DFT results

formula; case; functional; remark; initial-state O 1s binding-energy shift (relative to its element's mean in the defect-free film) [eV]; initial-state O 1s binding-energy shift (relative to the same atom without the defect) [eV]
indium gallium oxide (amorphous, 1 In per 2 Ga); "O atom (neighbours Ga at 1.85 Å (which has 4 O), Ga at 1.89 Å (5 O), Ga at 1.94 Å (5 O); 2.37 Å from the defect) at an O vacancy with one H 4.3 Å away (charge +1; as H on metal; the missing O was bonded to 1 In and 2 Ga; the metals nearest to the vacant site are Ga at 1.9 Å, In at 2.0 Å, Ga at 2.3 Å, In at 2.9 Å and Ga at 3.5 Å)"; r²SCAN; "not checked against measurements; a learned potential made the glass; without the cell's charged background, about 0.2 eV higher per unit of positive charge; with the core hole its sign may differ"; -0.39; -1.14
amorphous InGaZnO_x (In/Ga/Zn molar ratio 4/1/1); "O atom (bonded to 4 In; 3.73 Å from the defect) at an O vacancy holding one H (charge +1; as H on metal; the missing O was bonded to 4 In; nearest metals In at 2.1 Å, In at 2.2 Å, In at 2.3 Å, In at 2.8 Å and In at 3.8 Å)"; r²SCAN; "not checked against measurements; a learned potential made the glass; without the cell's charged background, about 0.2 eV higher per unit of positive charge; with the core hole its sign may differ"; 0.16; 0.01